Calculated properties

Formula  Symmetry  Case  Functional  Median v_g (heat carriers, highest-κ direction) [km/s]  Median relaxation time τ of the heat carriers in the direction of maximum thermal conductivity [ps]
NaNbSe2  P63/mmc  at 300 K  r²SCAN  2.0  13